DFT results

| Formula | Case | Theory | Remark | Result |
|---|---|---|---|---|
| N2 as a molecular interstitial in an amorphous oxide with cation composition In:Zn = 5:1 | for E_F at the CB minimum and a reservoir of N2 gas, at the edge of a void where it settles at charge 0 as undissociated N2, one N having zero metal coordination and its partner attached to In at 2.56 Å | r2SCAN | a learned potential made the glass; not checked against measurements; without dispersion; one site in one model | formation energy of the defect in the 0 charge state 0.93 eV |
| amorphous multicomponent oxide with In, Ga and Zn cations in a mole ratio of 4:2:3 | In atom (neighbours O at 2.10, 2.11, 2.16, 2.38 and 2.40 Å; H at 1.88 Å; nearest metal Zn at 2.82 Å; 1.88 Å from the defect) at interstitial H (charge -1; as H on metal; nearest metals In at 1.9 Å, Ga at 2.0 Å, Ga at 2.1 Å, Ga at 2.8 Å and Zn at 3.4 Å) | r2SCAN | not checked against measurements; a learned potential made the glass; usually not the lowest form at this charge; without the cell's charged background, about 0.2 eV higher per unit of positive charge; with the core hole its sign may differ | In 1s binding energy shift in the initial-state approximation, relative to the In mean in the pristine film 0.07 eV; initial-state chemical shift of the In 1s XPS binding energy from the same atom's defect-free value 0.33 eV |
| Rh(Me-amd)(CO)2 adsorbed on Si-terminated MnP-type RhSi(011) (axes b < a < c) | Me-amd: N,N'-dimethylacetamidinate | r2SCAN+rVV10//rev-vdW-DF2 | the same calculation in rev-vdW-DF2 missed its lab check; some starts fell apart, so it may be short-lived | ΔE_ads (negative for stable adsorption) -4.01 eV; formation energy relative to Rh(s), CH4(g), NH3(g), H2O(g) and H2(g) 6.37 eV |
| bare monoclinic HfO2(001) | ordered monolayer of the phosphonic acid C10H6F17O3P (R-PO(OH)2 → RPO3H* + H*, R = 1H,1H,2H,2H-perfluorodecyl, H* on a surface anion), 2.53 molecules per nm², 2 per cell | optB88-vdW on rev-vdW-DF2 geometries | not checked against measurements; protons moved, so the layer isn't quite the equation's product; includes a rearrangement of the surface | reaction energy per molecule relative to the uncoated surface and gas-phase molecules (negative = favorable) -5.02 eV |